Calculated properties

| crystal | system | functional | remark | log10 of the uptake rate on TiN(100) over that on HfO2 (250 °C) |
|---|---|---|---|---|
| TiN(100) (bare) versus OH-terminated a-HfO₂ at 6.7 per nm² | initial uptake of MoO2Cl2 after the inhibitor acetylacetone (enol) (100 Pa; a full layer wherever it stays), precursor pressure of 10 Pa | transition-state theory on optB88-vdW//r2SCAN+rVV10 (no better than guessing on published processes) | r2SCAN+rVV10 missed its lab check on sticking probabilities; first steps on ideal surfaces, not a film's selectivity; one patch of a glass that a learned potential made; this approach missed its lab check on selectivity; uptake on HfO2 is rough | -3.6 |